[DD-PBE0 on HSE06 geometries] Ga1 In1 O4 Zn1 (#10), lithium substitutional on zinc adjacent to a zinc-on-gallium antisite defect, Ga and Zn ordered in rows, charge +1, spin 3/2, about C1 symmetry, nucleus: Zn with 4 O at 1.94 to 1.98 Å, 6.26 Å from the atom with the most spin (remark: the isotropic part lacks core polarization): isotropic hyperfine coupling constant of ⁶⁷Zn = -8.66 MHz, ⁶⁷Zn anisotropic hyperfine constant b (A∥ = a + 2b) = 1.04 MHz
[PBEsol on HSE06 geometries] wurtzite ZnO (P63mc), Li on Zn's site next to S on O's site, charge 0, spin 1/2, about Cs symmetry, nucleus: Zn with 3 O at 1.94 to 1.95 Å and 1 S at 2.28 Å, 2.28 Å from the atom with the most spin, mean of 2 alike (remark: this charge is never the stable one; the isotropic part lacks core polarization): isotropic hyperfine coupling constant of ⁶⁷Zn = -7.88 MHz, ⁶⁷Zn anisotropic hyperfine constant b (A∥ = a + 2b) = -1.72 MHz